[PBEsol] monoclinic BrO₂SrTl (space group No. 11): shear modulus (Hill average) = 12.43 GPa, Young's modulus (Hill average) = 33.72 GPa, Poisson's ratio (Hill average) = 0.357, longitudinal speed of sound in a polycrystal = 3.188 km/s, transverse speed of sound in a polycrystal = 1.504 km/s
[SevenNet-0 (machine-learned potential)] orthorhombic AsLaPd (space group No. 63): shear modulus (Hill average) = 23.04 GPa, Young's modulus (Hill average) = 63.59 GPa, elastic constant C11 = 143.1 GPa, elastic constant C12 = 102.7 GPa, elastic constant C13 = 60.08 GPa, elastic constant C33 = 97.76 GPa
[SevenNet-0 (machine-learned potential)] W3CrB4 (space group Imm2): shear modulus (Hill average) = 45.41 GPa, Young's modulus (Hill average) = 128.4 GPa, Poisson's ratio (Hill average) = 0.414, longitudinal speed of sound in a polycrystal = 4.843 km/s, transverse speed of sound in a polycrystal = 1.858 km/s, elastic Debye temperature = 289.2 K
[PBEsol] Ti3Ru2Fe (space group P4/mmm): shear modulus (Hill average) = 106.3 GPa, Young's modulus (Hill average) = 275.5 GPa, elastic constant C11 = 429.4 GPa, elastic constant C12 = 123.6 GPa, elastic constant C13 = 120.9 GPa, elastic constant C33 = 432.1 GPa
[PET-OMAD-S (machine-learned potential)] monoclinic Mg₂MoSe₈W (space group No. 3): shear modulus (Hill average) = 16.55 GPa, Young's modulus (Hill average) = 44.97 GPa, highest zone-centre vibration of the computed cell = 265.8 cm⁻¹, energy of mixing from MgMoSe4 and MgWSe4 in the P2/c structure = 0.109 meV/atom, Poisson's ratio (Hill average) = 0.358, longitudinal speed of sound in a polycrystal = 3.601 km/s
[PET-MAD-S 1.6 (machine-learned potential)] orthorhombic Hg₂MgS₃ (space group No. 44): shear modulus (Hill average) = 14.73 GPa, Young's modulus (Hill average) = 40.59 GPa, Poisson's ratio (Hill average) = 0.378, longitudinal speed of sound in a polycrystal = 3.598 km/s, transverse speed of sound in a polycrystal = 1.595 km/s, elastic Debye temperature = 183.5 K
[PET-OMat-S (machine-learned potential)] monoclinic Ba₂Ca₂CoMnN₄ (space group No. 8): shear modulus (Hill average) = 25.19 GPa, Young's modulus (Hill average) = 65.28 GPa, highest zone-centre vibration of the computed cell = 677.5 cm⁻¹, Poisson's ratio (Hill average) = 0.295, longitudinal speed of sound in a polycrystal = 4.447 km/s, transverse speed of sound in a polycrystal = 2.396 km/s
[PET-OMat-S (machine-learned potential)] triclinic Cu₂Ni₄Pt (space group No. 2): shear modulus (Hill average) = 70.93 GPa, Young's modulus (Hill average) = 189.0 GPa, highest zone-centre vibration of the computed cell = 249.4 cm⁻¹, energy of mixing from PtNi6 and PtCu6 in the R-3 structure = 27.92 meV/atom, Poisson's ratio (Hill average) = 0.332, longitudinal speed of sound in a polycrystal = 5.019 km/s